[HSE06+D3(BJ)//r²SCAN+rVV10] single rhenium adatom on the silicon (100)-(2×1) surface with one hydrogen atom bonded to every dimer atom, reactive adsorption included (remark: the same calculation in r2SCAN+rVV10 missed its lab check; an atom lies within the surface; it reacts with the surface, and a lower structure may well be missing): energy released on adsorbing a free atom from vacuum (positive if exothermic) = 4.59 eV
[rev-vdW-DF2] single Re adatom on α-cristobalite SiO2(101) with 2.4 OSiMe3 and 2.4 OH per nm², without surface reaction (remark: the same calculation in r2SCAN+rVV10 missed its lab check; an atom lies within the surface; rests on an intact structure that is metastable against reacting with the surface): energy released on adsorbing a free atom from vacuum (positive if exothermic) = 0.27 eV